r2SCAN+U predicts that monoclinic CrFeY₂O₆ (space group No. 14) has a band gap pressure coefficient of -3.5 meV/GPa, a calculated bandgap volume deformation potential αV of 0.70 eV, a calculated slope of the minimum direct gap vs. ln(V/V0) of 1.46 eV, a d(log moment)/d(log volume) of 0.20 and a bulk modulus B of 199 GPa. r2SCAN gives CaSO4 (space group P6222) a band gap pressure coefficient of 62.2 meV/GPa, a calculated bandgap volume deformation potential αV of -4.07 eV, a calculated slope of the minimum direct gap vs. ln(V/V0) of -4.07 eV and a bulk modulus B of 65.5 GPa. In experiments on CaSO4 (anhydrite, Cmcm), the bulk modulus is 54 GPa. r2SCAN+rVV10 predicts that trigonal CdHgS₂ (space group No. 156) has a band gap pressure coefficient of 28.4 meV/GPa, a calculated bandgap volume deformation potential αV of -1.77 eV, a calculated slope of the minimum direct gap vs. ln(V/V0) of -1.77 eV and a bulk modulus B of 62.3 GPa. r2SCAN+rVV10 predicts that C10H8CdN2O2S2 (space group P21/c) has a band gap pressure coefficient of -67.3 meV/GPa, a calculated bandgap volume deformation potential αV of 1.32 eV, a calculated slope of the minimum direct gap vs. ln(V/V0) of 1.32 eV and a bulk modulus B of 19.6 GPa. r2SCAN+rVV10 gives orthorhombic CH₅NTeZn (space group No. 61) a band gap pressure coefficient of 217 meV/GPa, a calculated bandgap volume deformation potential αV of -3.14 eV, a calculated slope of the minimum direct gap vs. ln(V/V0) of -3.17 eV and a bulk modulus B of 14.5 GPa. r2SCAN+U gives double perovskite WFeLaNaO₆ a band gap pressure coefficient of -29.5 meV/GPa, a calculated bandgap volume deformation potential αV of 3.85 eV, a d(log moment)/d(log volume) of 0.01 and a bulk modulus B of 131 GPa. r2SCAN+U gives Y2CoMnO6 (space group P21/c) a band gap pressure coefficient of 3.7 meV/GPa, a calculated bandgap volume deformation potential αV of -0.70 eV, a d(log moment)/d(log volume) of 0.21 and a bulk modulus B of 190 GPa. r2SCAN+U predicts that monoclinic SnCrMgLaO₆ (space group No. 7) has a band gap pressure coefficient of 19.4 meV/GPa, a calculated bandgap volume deformation potential αV of -3.48 eV, a calculated slope of the minimum direct gap vs. ln(V/V0) of -3.48 eV, a d(log moment)/d(log volume) of 0.13 and a bulk modulus B of 179 GPa. r2SCAN+U predicts that triclinic MnCu₂O₅ (space group No. 2) has a band gap pressure coefficient of 6.8 meV/GPa, a calculated bandgap volume deformation potential αV of -0.40 eV, a calculated slope of the minimum direct gap vs. ln(V/V0) of -1.32 eV, a d(log moment)/d(log volume) of -0.13 and a bulk modulus B of 58.2 GPa. r2SCAN gives ThCoSb (space group F-43m) a band gap pressure coefficient of 1.1 meV/GPa, a calculated bandgap volume deformation potential αV of -0.12 eV, a calculated slope of the minimum direct gap vs. ln(V/V0) of 0.71 eV and a bulk modulus B of 117 GPa. r2SCAN gives tetragonal Sc₄Cu₃Ba₃O₁₂ (space group No. 140) a band gap pressure coefficient of 6.8 meV/GPa, a calculated bandgap volume deformation potential αV of -0.90 eV, a calculated slope of the minimum direct gap vs. ln(V/V0) of -1.27 eV, a d(log moment)/d(log volume) of 0.03 and a bulk modulus B of 134 GPa. r2SCAN+U predicts that orthorhombic CrLa₂BaO₅ (space group No. 71) has a band gap pressure coefficient of -52.6 meV/GPa, a calculated bandgap volume deformation potential αV of 6.11 eV, a calculated slope of the minimum direct gap vs. ln(V/V0) of 5.96 eV, a d(log moment)/d(log volume) of 0.16 and a bulk modulus B of 116 GPa. r2SCAN gives rhombohedral CaAl₃B₄O₁₂ (space group No. 155) a band gap pressure coefficient of -3.6 meV/GPa, a calculated bandgap volume deformation potential αV of 0.62 eV, a calculated slope of the minimum direct gap vs. ln(V/V0) of 0.32 eV, a d(log moment)/d(log volume) of 0.16 and a bulk modulus B of 174 GPa. r2SCAN gives tetragonal OsLi₆N₄ (space group No. 137) a band gap pressure coefficient of -4.3 meV/GPa, a calculated bandgap volume deformation potential αV of 0.37 eV, a calculated slope of the minimum direct gap vs. ln(V/V0) of 0.39 eV, a d(log moment)/d(log volume) of 0.05 and a bulk modulus B of 86.9 GPa. r2SCAN+U predicts that monoclinic MoHfCa₂O₆ (space group No. 14) has a band gap pressure coefficient of 0.1 meV/GPa, a calculated bandgap volume deformation potential αV of -0.01 eV, a calculated slope of the minimum direct gap vs. ln(V/V0) of -0.05 eV, a d(log moment)/d(log volume) of 0.19 and a bulk modulus B of 174 GPa. r2SCAN+rVV10 predicts that HgGa4Sb4Se (space group R3m) has a band gap pressure coefficient of 78.9 meV/GPa, a calculated bandgap volume deformation potential αV of -4.34 eV, a calculated slope of the minimum direct gap vs. ln(V/V0) of -4.34 eV and a bulk modulus B of 55.0 GPa.